Calculated properties

crystal & symmetry & system & method & result \\
\hline
BaPdTe (barium palladium telluride) & - & slab cut parallel to the (110) plane, about 11 Å thick (on the ordered crystal's own axes), with Ca for the outermost Ba & PBEsol & electron affinity χ 3.4 eV \\
NiCo2Te4 & I41/amd & neutral Ni vacancy, 28-atom cell & optB86b-vdW & DOS within ~0.4 eV of E_F 0.489 states/eV per atom \\
monoclinic InVO4 & C2/m & In-site Mn (Mn_In) (site 2 of 2), 1 in 4 & PBEsol & total spin magnetic moment of the cell 4 μ_B; largest local spin magnetic moment μ_spin 3.231 μ_B \\
K2CaMgAs2 (potassium calcium magnesium arsenide) & P-4m2 & - & MS0 & theoretical largest eigenvalue gap in the neighborhood of the Fermi level 1.793 eV; theoretical energy of the lowest unoccupied state relative to the highest occupied state 1.793 eV \\
ilmenite-type MgGeO3 & - & Mg-site Au (Au_Mg), 1 in 8 & WC & total spin magnetic moment of the cell 1 μ_B; largest local spin magnetic moment μ_spin 0.430 μ_B \\
TaRhCuGa intermetallic & F-43m & neutral Ga antisite on the Rh site (Ga_Rh), 32-atom cell & HSE06 & theoretical largest eigenvalue gap in the neighborhood of the Fermi level 0.229 eV; theoretical energy of the lowest unoccupied state relative to the highest occupied state 0.000 eV \\
CaZrIr2 intermetallic & P4/mmm & - & LDA & DOS within ~0.2 eV of E_F 0.343 states/eV per atom; average v_F 6.897 10⁵ m/s \\
CrAl3 intermetallic & P63/mmc & (0001) facet, 9.1 Å film & PBEsol & work function φ 4.4 eV \\